Computed values

Compound  Space group  Case  Functional  Remark  Result
corundum (Al2O3)  -  Au interstitial defect, charge 0, spin 1/2, about C1 symmetry, nucleus: O with 3 Al at 1.82 to 1.95 Å and 1 Au at 2.23 Å, 2.23 Å from the atom with the most spin  PBEsol on HSE06 geometries  this charge is never the stable one  isotropic ¹⁷O HFCC -89.1 MHz; anisotropic ¹⁷O hyperfine coupling constant b (A∥ = a + 2b) -23.0 MHz; ¹⁷O quadrupole coupling constant 1.69 MHz; net unpaired spin inside the atomic Voronoi polyhedron 0.139 electrons
alpha-quartz SiO2  P3221, No. 154  N at the O position next to a Li interstitial defect, charge +1, spin 1/2, about C1 symmetry, nucleus: O with 2 Si at 1.61 to 1.62 Å, 2.65 Å from the atom with the most spin  PBEsol on HSE06 geometries  -  isotropic ¹⁷O HFCC -9.24 MHz; anisotropic ¹⁷O hyperfine coupling constant b (A∥ = a + 2b) -6.91 MHz; ¹⁷O quadrupole coupling constant -4.85 MHz; net unpaired spin inside the atomic Voronoi polyhedron 0.040 electrons
monoclinic ZrO2  -  Hf at the Zr position next to N at the O position, charge 0, spin 1/2, on the O site with 3 Zr at a mean 2.09 Å, about C1 symmetry, nucleus: O with 3 Zr at 2.17 to 2.27 Å and 1 Hf at 2.24 Å, 2.96 Å from the atom with the most spin  PBEsol on HSE06 geometries  this charge is never the stable one  isotropic ¹⁷O HFCC -3.83 MHz; anisotropic ¹⁷O hyperfine coupling constant b (A∥ = a + 2b) -2.78 MHz; ¹⁷O quadrupole coupling constant -0.88 MHz; net unpaired spin inside the atomic Voronoi polyhedron 0.018 electrons
ferroelectric orthorhombic HfO2  -  Al at the Hf position next to Ta at the Hf position, charge -1, spin 1/2, about C1 symmetry, nucleus: O with 1 Ta at 2.04 Å and 2 Hf at 2.10 to 2.15 Å, 2.04 Å from the atom with the most spin  HSE06  the electron may be partly the host's own  isotropic ¹⁷O HFCC 3.76 MHz; anisotropic ¹⁷O hyperfine coupling constant b (A∥ = a + 2b) -4.19 MHz; ¹⁷O quadrupole coupling constant 2.71 MHz; EFG asymmetry (V_xx − V_yy)/V_zz 0.13; net unpaired spin inside the atomic Voronoi polyhedron 0.045 electrons; PAW-sphere p spin population of the atom 0.006 electrons
HfZrO4  Pc  Mn on Hf's site, polar orthorhombic phase, Hf and Zr in alternate (001) planes, charge -2, spin 5/2, about C1 symmetry, nucleus: O with 1 Zr at 2.04 Å, 1 Hf at 2.06 Å and 1 Mn at 2.09 Å, 2.09 Å from the atom with the most spin  PBEsol on HSE06 geometries  -  isotropic ¹⁷O HFCC -6.39 MHz; anisotropic ¹⁷O hyperfine coupling constant b (A∥ = a + 2b) -0.87 MHz; ¹⁷O quadrupole coupling constant 1.25 MHz; net unpaired spin inside the atomic Voronoi polyhedron 0.062 electrons
cubic Y2O3  Ia-3  Bi on Y's site, charge -1, spin 1/2, on the Y site with 6 O at a mean 2.28 Å, about C3 symmetry, nucleus: O with 3 Y at 2.19 to 2.28 Å, 2.61 Å from the atom with the most spin, mean of 3 alike  DD-PBE0 on HSE06 geometries  this charge is never the stable one  isotropic ¹⁷O HFCC -31.5 MHz; anisotropic ¹⁷O hyperfine coupling constant b (A∥ = a + 2b) -5.50 MHz; ¹⁷O quadrupole coupling constant -1.85 MHz; net unpaired spin inside the atomic Voronoi polyhedron 0.049 electrons
β-Ga2O3  -  Al at the Ga position next to Fe at the Ga position, charge 0, spin 5/2, on the Ga site with 6 O at a mean 2.00 Å and the Ga site with 6 O at a mean 2.00 Å, about C1 symmetry, nucleus: O with 2 Ga at 1.87 to 2.01 Å, 1 Al at 2.00 Å and 1 Fe at 2.13 Å, 2.13 Å from the atom with the most spin  HSE06  -  isotropic ¹⁷O HFCC -9.19 MHz; anisotropic ¹⁷O hyperfine coupling constant b (A∥ = a + 2b) -2.65 MHz; ¹⁷O quadrupole coupling constant -2.68 MHz; EFG asymmetry (V_xx − V_yy)/V_zz 0.38; net unpaired spin inside the atomic Voronoi polyhedron 0.072 electrons; spin-up minus spin-down s occupation in the atom's PAW sphere 0.006 electrons
zircon (ZrSiO4)  -  O monovacancy, charge +1, spin 1/2, about Cs symmetry, nucleus: O with 1 Si at 1.63 Å and 2 Zr at 2.16 to 2.23 Å, 3.51 Å from the atom with the most spin, mean of 2 alike  DD-PBE0 on HSE06 geometries  this charge is never the stable one  isotropic ¹⁷O HFCC -5.11 MHz; anisotropic ¹⁷O hyperfine coupling constant b (A∥ = a + 2b) -2.39 MHz; ¹⁷O quadrupole coupling constant -2.45 MHz; net unpaired spin inside the atomic Voronoi polyhedron 0.025 electrons
sinoite (Si2N2O)  -  F at the O position next to F at the O position, charge -1, spin 1/2, about Cs symmetry, nucleus: O with 2 Si at 1.63 to 1.64 Å, 3.86 Å from the atom with the most spin, mean of 2 alike  r2SCAN on HSE06 geometries  this charge is never the stable one; in a test radical the isotropic part was over 25% off the all-electron value  isotropic ¹⁷O HFCC -5.17 MHz; anisotropic ¹⁷O hyperfine coupling constant b (A∥ = a + 2b) -0.29 MHz
InGaZnO4  P2/m, No. 10  N at the O position next to an In monovacancy, Ga and Zn ordered in rows, charge +1, spin 1/2, on the In site with 6 O at a mean 2.19 Å and the O site with 1 Ga and 3 In at a mean 2.15 Å, about C1 symmetry, nucleus: O with 1 N at 1.38 Å, 1 Ga at 2.11 Å and 2 In at 2.42 to 2.44 Å, 1.38 Å from the atom with the most spin  HSE06  -  isotropic ¹⁷O HFCC -11.8 MHz; anisotropic ¹⁷O hyperfine coupling constant b (A∥ = a + 2b) -19.5 MHz; ¹⁷O quadrupole coupling constant -10.8 MHz; EFG asymmetry (V_xx − V_yy)/V_zz 0.26; net unpaired spin inside the atomic Voronoi polyhedron 0.103 electrons; spin-up minus spin-down s occupation in the atom's PAW sphere 0.002 electrons
α-quartz GeO2  -  F at the O position next to a H interstitial defect, charge +1, spin 1/2, about C1 symmetry, nucleus: O with 1 H at 0.99 Å and 2 Ge at 1.83 to 1.94 Å, 1.94 Å from the atom with the most spin  HSE06  this charge is never the stable one  isotropic ¹⁷O HFCC -163 MHz; anisotropic ¹⁷O hyperfine coupling constant b (A∥ = a + 2b) -12.4 MHz; ¹⁷O quadrupole coupling constant 9.05 MHz; EFG asymmetry (V_xx − V_yy)/V_zz 0.24; net unpaired spin inside the atomic Voronoi polyhedron 0.087 electrons; spin-up minus spin-down s occupation in the atom's PAW sphere 0.018 electrons
rutile SnO2  P42/mnm, No. 136  Rh at the Sn position, charge 0, spin 1/2, about D2h symmetry, nucleus: O with 1 Rh at 2.01 Å and 2 Sn at 2.06 to 2.07 Å, 2.01 Å from the atom with the most spin, mean of 4 alike  HSE06  -  isotropic ¹⁷O HFCC -2.18 MHz; anisotropic ¹⁷O hyperfine coupling constant b (A∥ = a + 2b) -5.25 MHz; ¹⁷O quadrupole coupling constant 7.54 MHz; EFG asymmetry (V_xx − V_yy)/V_zz 0.40; net unpaired spin inside the atomic Voronoi polyhedron 0.021 electrons; PAW-sphere p spin population of the atom 0.016 electrons
anatase (TiO2)  -  Al at the Ti position next to F at the O position, charge +1, spin 1/2, about C1 symmetry, nucleus: O with 1 Al at 1.84 Å and 2 Ti at 1.90 to 1.98 Å, 2.65 Å from the atom with the most spin  PBEsol on HSE06 geometries  a lower, rearranged state exists  isotropic ¹⁷O HFCC -7.45 MHz; anisotropic ¹⁷O hyperfine coupling constant b (A∥ = a + 2b) -12.5 MHz; ¹⁷O quadrupole coupling constant -1.09 MHz; net unpaired spin inside the atomic Voronoi polyhedron 0.080 electrons